## MgMnV2O8 (space group C2/m)
r2SCAN+U results
formation energy per atom: -2.35 eV/atom

## Al2RhFe (space group I4/mmm)
r2SCAN results
formation energy per atom: -0.68 eV/atom

## Dy2O3 (space group P-3m1)
r2SCAN+rVV10 results
formation energy per atom: -3.94 eV/atom
measured: Dy2O3 (Ia-3): formation enthalpy = -445.2 kcal/mol (298 K)

## V15IrB16 (space group Pmm2)
r2SCAN results
formation energy per atom: -0.86 eV/atom

## WV3Ta4Si16 (space group P222)
r2SCAN results
formation energy per atom: -0.37 eV/atom

## Mg11Al2O2(NH)2(CN2)9Cl2 (space group P-3m1)
r2SCAN+rVV10 results
formation energy per atom: -1.06 eV/atom

## CoAgSbTe3 (space group P2_1)
r2SCAN+rVV10 results
formation energy per atom: -0.07 eV/atom

## K3O (space group P6_3/mcm)
r2SCAN+D3 results
formation energy per atom: -0.87 eV/atom